r2SCAN+rVV10 gives Y₂TeS₂ in Immm, No. 71 a density of 4.11 g cm⁻³, an energy above the convex hull of competing phases of 15 meV per atom and a cohesive energy of 5.63 eV per atom.

r2SCAN predicts that HoRh3O6 in C2/m has a density of 7.70 g cm⁻³ and an energy above the convex hull of competing phases of 65 meV per atom.

r2SCAN gives Y₂MgHf₆O₁₆ in R3̄, No. 148 a density of 8.47 g cm⁻³, an energy above the convex hull of competing phases of 47 meV per atom and a cohesive energy of 7.47 eV per atom.

r2SCAN+rVV10 predicts that germanium disulphide in P4̄m2, No. 115 has a density of 3.36 g cm⁻³, an energy above the convex hull of competing phases of 34 meV per atom and a cohesive energy of 3.77 eV per atom. In the lab, GeS2 (phase not stated) shows a density of 2.94 g/cm³ (287 K) and a cohesive energy of 3.63 eV per atom (heats of formation).

r2SCAN predicts that Ta₄C₃ in R3m, No. 160 has a density of 14.67 g cm⁻³, an energy above the convex hull of competing phases of 59 meV per atom, a cohesive energy of 8.47 eV per atom and a N(EF) of 0.19 per eV per atom.

r2SCAN+U gives Mn₂CrTi₂O₈ in P1, No. 1 a density of 4.70 g cm⁻³ and an energy above the convex hull of competing phases of 55 meV per atom.

r2SCAN+rVV10 predicts that GaAsSe in R3̄m, No. 166 has a density of 4.98 g cm⁻³, an energy above the convex hull of competing phases of 52 meV per atom and a cohesive energy of 3.36 eV per atom.

r2SCAN gives BiScO₄ in Cmmm, No. 65 a density of 6.83 g cm⁻³, an energy above the convex hull of competing phases of 22 meV per atom and a cohesive energy of 5.08 eV per atom.

r2SCAN gives V₂BeC₂ in P6₃/mmc, No. 194 a density of 5.31 g cm⁻³, an energy above the convex hull of competing phases of 170 meV per atom, a cohesive energy of 6.05 eV per atom and a N(EF) of 0.51 per eV per atom.

r2SCAN predicts that HfGe₂N₄ in P3̄m1, No. 164 has a density of 7.42 g cm⁻³, an energy above the convex hull of competing phases of 68 meV per atom and a cohesive energy of 5.42 eV per atom.

r2SCAN gives Y₃S₄ in Pm3̄m, No. 221 a density of 3.98 g cm⁻³, an energy above the convex hull of competing phases of 94 meV per atom, a cohesive energy of 5.74 eV per atom and a N(EF) of 0.20 per eV per atom.

rev-vdW-DF2 predicts that ScInSb₂B₃N₃Te₆ in P3, No. 143 has a density of 5.33 g cm⁻³ and an energy above the convex hull of competing phases of 27 meV per atom.